Simulation summary

With GGA-PBEsol, we obtain for CdZn4SSe4 (Cm, monoclinic) a lattice constant a of 6.928 Å, a unit cell dimension b of 4.001 Å and a c-axis lattice parameter of 16.64 Å. With r2SCAN meta-GGA, we obtain for the B_{C} defect (site 4 of 4) in GeSi2C2Sn (P3m1, trigonal) (1 in every 12 substituted) a lattice constant a of 3.495 Å, a c-axis lattice parameter of 17.75 Å, an average nearest-neighbor distance at the doped site of 1.945 Å and a relative variation of the volume per atom of 0.470 %. Calculations on the P_{S} defect (site 5 of 7) in ordered WSe0.25S1.75 (Cm, monoclinic) (7.14% P doping) with PBE+D3(BJ) yield a lattice constant a of 24.72 Å, a unit cell dimension b of 3.180 Å, a c-axis lattice parameter of 5.505 Å, a doped-site bond distance d_avg, averaged over the 3 nearest neighbours of 2.421 Å and a relative variation of the volume per atom of -0.826 %. With GGA-PBEsol, we obtain for LaMg4Si3 (P4/mmm, tetragonal) a lattice constant a of 4.413 Å and a c-axis lattice parameter of 8.626 Å.